{"compound": "Cu2AlBS4", "space_group": "I-4", "system": "ε_biax = +1.6% in the (001) plane", "method": "DFT (r2SCAN)", "lowest zone-centre optic mode frequency (negative when imaginary) [cm^-1]": 86.11}
{"compound": "AuAg", "space_group": "P-6m2", "method": "rev-vdW-DF2", "lowest zone-centre optic mode frequency (negative when imaginary) [cm^-1]": 117.0}
{"compound": "CaAg2In", "space_group": "Fm-3m", "system": "pressurized to 1.5 GPa", "method": "DFT (r2SCAN)", "density of states within about 0.2 eV of the Fermi energy [states/eV per atom]": 0.411, "Fermi-surface average of vF [10⁵ m/s]": 8.409}
{"compound": "Ag3TaSSe3", "space_group": "R3m", "method": "rev-vdW-DF2", "bulk modulus B [GPa]": 22}
{"compound": "CsGeO6I", "space_group": "P312", "method": "MS0", "hole conductivity effective mass (directional harmonic mean) [m_e]": 2.505}
{"compound": "ZrPb2", "space_group": "Cmcm", "method": "MACE-MPA-0 (machine-learned potential)", "volume per atom [Å^3/atom]": 25.4}
{"compound": "GaIn4AsN4", "space_group": "Cm", "method": "r2SCAN+SOC", "theoretical energy gap [eV]": 0.00}
{"compound": "LaPO3", "space_group": "R3m", "method": "DFT (r2SCAN)", "theoretical minimum direct band gap [eV]": 3.830}